Computed values

orthorhombic InAl2N3 (Cmc2_1, #36) by G0W0 from r2SCAN → minimum directional hole effective mass (G₀W₀) 0.89 m₀, hole mass mh at the G_0W_0 level (max. over directions) 3.23 m₀
cubic BiRhTe (P2_13, #198), start: HSE06, carriers: holes by G0W0 from HSE06 → minimum directional hole effective mass (G₀W₀) 0.37 m₀, hole mass mh at the G_0W_0 level (max. over directions) 0.37 m₀, assured valence-band density of states effective mass in the G0W0 approximation 1.22 m₀, p-type Fermi surface complexity factor Nv*K* from G0W0 6.0, assured hole complexity factor (G0W0) 6.0